DFT results

tetragonal silver zinc iodide (No. 121) / r2SCAN+rVV10 / nearest neighbours (Zn–I) 2.62 Å / nearest neighbours (Ag–I) 2.82 Å
monoclinic HfRb2S6Sc2 (No. 12) / r2SCAN+rVV10 / nearest neighbours (Hf–S) 2.55 Å / nearest neighbours (Sc–S) 2.59 Å / nearest neighbours (Rb–S) 3.27 Å
HfMn8Al3 (P3m1) / DFT-r2SCAN / nearest neighbours (Mn–Mn) 2.41 Å / nearest neighbours (Mn–Al) 2.81 Å / nearest neighbours (Hf–Al) 2.85 Å / nearest neighbours (Al–Al) 2.90 Å
monoclinic KNiS3Ti (No. 11) / DFT-r2SCAN / nearest neighbours (Ni–S) 2.25 Å / nearest neighbours (Ti–S) 2.39 Å / nearest neighbours (K–S) 3.13 Å
tetragonal HfIrRh2 (No. 123) / DFT-r2SCAN / nearest neighbours (Hf–Ir) 2.77 Å / nearest neighbours (Rh–Rh) 2.77 Å
La3Zn9Al2 (Immm) / DFT-r2SCAN / nearest neighbours (Zn–Zn) 2.50 Å / nearest neighbours (Zn–Al) 2.62 Å / nearest neighbours (La–Zn) 3.11 Å
Tl3TbAs2O6 (P-3m1) / DFT-r2SCAN / nearest neighbours (As–O) 1.77 Å / nearest neighbours (Tb–O) 2.27 Å / nearest neighbours (Tl–O) 2.98 Å
monoclinic Sr2BiCmO6 (No. 14) / DFT-r2SCAN / nearest neighbours (Bi–O) 2.12 Å / nearest neighbours (Cm–O) 2.30 Å / nearest neighbours (Sr–O) 2.51 Å
Fe2NbSn (Fm-3m) / DFT-r2SCAN / nearest neighbours (Fe–Nb) 2.69 Å / nearest neighbours (Fe–Sn) 2.69 Å
cubic MgNiPdY (No. 216) / DFT-r2SCAN / nearest neighbours (Mg–Ni) 2.85 Å / nearest neighbours (Y–Ni) 2.85 Å / nearest neighbours (Y–Pd) 2.85 Å
monoclinic Bi5Pt2 (No. 15) / r2SCAN+rVV10 / nearest neighbours (Pt–Bi) 2.74 Å
Ag5CuF8 (I-4) / DFT-r2SCAN / nearest neighbours (Cu–F) 1.91 Å / nearest neighbours (Ag–F) 2.16 Å